Calculated properties

Crystal, Functional, Remark, Result
CHCCHCCH(a) → CHCCH(a) + CHC(a) on the molybdenum (110) surface, harmonic transition-state theory on RPBE//rev-vdW-DF2, "the barrier may be too low, as DFT didn't follow the whole path", "log10 of the forward rate constant in s⁻¹ at 200 °C 1.3; log10 of the forward rate constant in s⁻¹ at 300 °C 3.4; log10 of the forward rate constant in s⁻¹ at 400 °C 4.8; log₁₀(k_−1/s⁻¹), reverse step, per site with θ = 1 for each reacting adsorbate, T = 300 °C 0.3"
RuH2(PF3)3(a) → RuH2(PF3)2(a) + PF3(a) on the ruthenium (0001) surface, harmonic transition-state theory on RPBE//rev-vdW-DF2, an earlier saddle may be higher, log10 of the forward rate constant in s⁻¹ at 200 °C 10.6; log10 of the forward rate constant in s⁻¹ at 300 °C 11.0; log10 of the forward rate constant in s⁻¹ at 400 °C 11.3